Simulation summary

With TASK, we obtain for V_Si near the interface of a pseudomorphic Si0.5Ge0.5 epilayer on Si(001) (2.0 Å into the Si from interface 1, at a site bonded to 4 Si) (remark: one site in one model; shallow levels aren't counted; a nearby site is lower; a lower state of another sort isn't counted) a stable charge with the Fermi level at the VBM of Si0.5Ge0.5 of 0.00 e and a stable charge with the Fermi level at the CBM of Si0.5Ge0.5 of -2 e.

With TASK, we obtain for H at an interstitial site near the interface between HfO2/SiO2 and strained Si0.5Ge0.5(001) (in-plane lattice parameter of Si) (0.3 Å into the Si0.5Ge0.5 from interface 1, the upper (001) face of Si0.5Ge0.5 against SiO2, bonded to 1 Ge + 1 Si at charge +1, bonded to 1 Si at charge -1) (remark: one site in one model; shallow levels aren't counted; a lower state of another sort isn't counted) a stable charge with the Fermi level at the VBM of Si0.5Ge0.5 of 1 e and a stable charge with the Fermi level at the CBM of Si0.5Ge0.5 of -1 e.

With hybrid DFT (HSE06), we obtain for a Ge dangling bond (backed by two Si and one Ge) near the interface of SiO2 on relaxed Si0.5Ge0.5(001) (0.9 Å into the Si0.5Ge0.5 from interface 1) (remark: one site in one model; shallow levels aren't counted) a stable charge with the Fermi level at the VBM of Si0.5Ge0.5 of 0.00 e and a stable charge with the Fermi level at the CBM of Si0.5Ge0.5 of -1 e.